Computed values

We ran r2SCAN+rVV10 on CrTeI (No. 160) and found that its largest local moment is 3.20 Bohr magnetons, its magnetisation μ$_{0M}$ is 0.00 T and its magnetic energy difference ΔE = E$_{other}$ − E$_{FM}$ (lowest-energy other order) is -1 meV per magnetic atom.
When ZnInTe (No. 139) is calculated with r2SCAN+rVV10, the mass density is 5.89 g/cm3, the E$_{hull}$ (compound itself excluded from the hull) is 260 meV per atom, the cohesive energy of the solid is 2.37 eV/atom and the electronic density of states at the Fermi level N(E$_{F}$) is 0.38 per eV per atom.